Simulation summary

RbKMgGeO₄ in I4̄, no. 82 by PBEsol => hole mass (harmonic mean over directions) 2.738 m_e, shear modulus (Hill average) 20.52 GPa, Young's modulus (Hill average) 55.00 GPa, elastic constant C11 120.3 GPa, elastic constant C12 28.16 GPa, elastic constant C13 49.14 GPa
Pb3GeO6 in R-3 by RPA@r2SCAN => formation energy -1.27 eV per atom
Rb₂InGaH₄ in Amm2, no. 38 by r2SCAN => lowest optical phonon at the zone centre (negative if imaginary) 62.72 cm⁻¹
Ag₂TeI₆ in P3̄1m, no. 162 by optB88-vdW => theoretical smallest direct gap 0.674 eV